Simulation summary

wurtzite aluminum nitride, nearest-neighbor Li_{Al}–Mg_{Al} pair, charge 0, spin 3/2, about Cs symmetry, nucleus: Li with 4 N at 1.97 to 2.12 Å, part of the defect, 1.97 Å from the atom with the most spin
functional: DD-PBE0 on HSE06 geometries
isotropic ⁷Li hyperfine coupling a: 1.12 MHz
axial ⁷Li hyperfine coupling b (A∥ = a + 2b): -1.49 MHz
quadrupole coupling eQVzz/h of ⁷Li: 0.17 MHz
net spin on the atom (in its Voronoi cell): 0.112 electrons

alpha-gallium nitride, nearest-neighbor Li_{Ga}–F_{i} pair, charge -2, spin 1/2, about Cs symmetry, nucleus: Li with 1 F at 1.76 Å and 3 N at 2.01 to 2.06 Å, part of the defect, 2.87 Å from the atom with the most spin
functional: HSE06
isotropic ⁷Li hyperfine coupling a: -0.99 MHz
axial ⁷Li hyperfine coupling b (A∥ = a + 2b): 1.32 MHz
quadrupole coupling eQVzz/h of ⁷Li: -0.30 MHz
field-gradient asymmetry η: 0.11
net spin on the atom (in its Voronoi cell): 0.001 electrons